Simulation summary

rev-vdW-DF2 run on α-cristobalite SiO2(101) surface with 4.9 single silanol groups per nm², band of the symmetric C-H stretch of CH3 bonded to C (mixed with the antisymmetric C-H stretch of CH3 bonded to N; one mode per cell) at the reacting site before the step O-Hf(NEtMe)(OH)2* + H2O → O-Hf(OH)3* + HNEtMe (earlier: Hf(NEtMe)4 binds at O-H and loses NEtMe as HNEtMe, then H2O replaces the grafted group's NEtMe with OH, releasing HNEtMe (twice)), cell area 1.6 nm² (remark: not checked against measurements) finished: out-of-plane IR intensity per cell = 0.1 km/mol